Computed values

Task: estimate the r2SCAN ΔSCF on r2SCAN+rVV10 geometries result for a surface Ru atom (bonded to H and 9 Ru, and to Si of the adsorbate; 0.1 Å above the adsorbate-free surface's top heavy atom; one of 3 alike) beside the adsorbed product of the step SiH2* → SiH* + H* (earlier: SiH4 dissociates at its bond to H, then the fragment gives H to the face) on bare (0001)-oriented ruthenium surface (surface concentration Γ = 0.99 nm⁻²) (remark: its lab check passed, but had no case like this; one H had left the Si atom beforehand, which the equation doesn't show; the product may have lower forms).
Answer: Fermi-referenced Ru 3d5/2 XPS binding energy calibrated to a single measured peak 279.68 eV, ruthenium 3d5/2 core-electron binding energy shift (ΔCEBE) from the same level in the substrate -0.32 eV, initial-state term of ΔE_B(Ru 3d5/2) relative to the substrate line -0.33 eV and Ru 3d5/2 core-level shift from the substrate line (final-state part only) 0.01 eV